Calculated properties

thermal-mode ALD W on W(110) (precursor: WBr₅, co-reactant: (CH₃)₂NNH₂), doses: 10 Pa for 2 s then 100 Pa for 10 s, with 5 s purges by a mean-field microkinetic model on optB88-vdW//rev-vdW-DF2 (worse than guessing on published processes) (remark: this model missed its lab check; saturation is unsure, as dense layers rebuild the surface; no growth of W; that may be false, as this functional puts deposition too far uphill) -> net W atom uptake per ALD cycle at 100 °C 0.00 atoms/nm²